DFT results

Calculations on YPtSi (No. 62) with PBEsol yield a net spin moment of 0.00 μB per atom.

With r2SCAN+rVV10, we obtain for CrOF (No. 63) a net spin moment of 1.00 μB per atom.